1. VRh3 [P63/mmc, no. 194], Vac_Rh^0, 24-atom supercell: DFT-r2SCAN density of states within about 0.4 eV of the Fermi level 0.813 states/eV per atom
2. Co6BGe2 [P-62m]: DFT-HSE06 (remark: doubtful: the cells may be in different spin or electronic states, so their differences needn't come from the stated change) density of states within about 0.4 eV of the Fermi level 0.283 states/eV per atom, spin polarisation near the Fermi level -46.75 %
3. WMo2Ru3 [P-6m2, no. 187], V_Mo^0, 54-atom supercell: vdW-DF2 density of states within about 0.4 eV of the Fermi level 0.975 states/eV per atom
4. ZrTiSe4 [P2/m, no. 10], Ce_Zr, substitution level 1/4: r2SCAN+D3(BJ) density of states within about 0.4 eV of the Fermi level 0.233 states/eV per atom